Simulation summary

With transition-state theory on ωB97M-V//r2SCAN+rVV10, we obtain for the reaction O-H* + Mo(MeCp)(CO)2(NO) → O-Mo(CO)2(NO)* + MeCpH (Mo(MeCp)(CO)2(NO) = dicarbonyl(methylcyclopentadienyl)(nitrosyl)molybdenum) at a full inhibitor layer of aniline (bound by aniline + OH* → C6H6N* + H2O; 4.5 per nm²) on a-Al2O3 with a surface OH coverage of 7.2 per nm² (1.11 nm² cell, gas at 10 Pa) (remark: not checked against measurements; from a constrained structure, not a true saddle; one patch of a glass that a learned potential made; the final products' energy is unknown; the slab has a lower form; with estimated vibrations) a log10(r_net / s⁻¹) per site at 150 °C, competing reactions neglected of -83.2, a log10(r_net / s⁻¹) per site at 250 °C, competing reactions neglected of -67.7 and a log10(r_net / s⁻¹) per site at 350 °C, competing reactions neglected of -57.2.
With binary-encounter-Bethe (BEB) theory on Hartree-Fock orbitals with an ωB97M-V threshold, we obtain for gaseous PH (name: phosphorus monohydride) (remark: not checked against measurements) an electron-impact total ionization cross section (TICS) at 70 eV of 4.29 Å², an electron-impact total ionization cross section (TICS) at 100 eV of 3.92 Å², an electron-impact total ionization cross section (TICS) at 200 eV of 2.83 Å², an electron-impact total ionization cross section (TICS) at 500 eV of 1.54 Å² and an electron-impact total ionization cross section (TICS) at 1000 eV of 0.908 Å².
Calculations on the aqueous conversion of [In(C2H4NO2)(H2O)4]²⁺ (octahedral, singlet, ligand bound by 1 amine N and 1 carboxyl O) to [In(C2H4NO2)(H2O)5]²⁺ (capped trigonal prismatic, singlet, ligand bound by 1 amine N and 1 carboxyl O) (balanced by liquid water; ligand, in any protonation state: glycinate) with ωB97M-V/SMD//B3LYP-D4 with 12 explicit outer waters and a learned potential's vibrations (remark: not checked against measurements; unsure by about 10 kJ/mol) yield a standard Gibbs free energy change at 25 °C of 19.0 kJ mol⁻¹.
With optB88-vdW//r2SCAN+rVV10, we obtain for Mo(CO)6 adsorbed on a full inhibitor layer of trichloro(propyl)silane (bound by Si(nPr)Cl3 + H* → SiC3H7Cl2* + HCl; 2.6 per nm²), less one molecule per cell, on non-crystalline Si3N4 with 4.3 surface NH2 and 4.3 surface NH per square nanometer (1.16 nm² cell) (remark: not checked against measurements; one patch of a glass that a learned potential made; the slab has a lower form) an E_ads of the molecule (negative = bound) of -0.67 eV.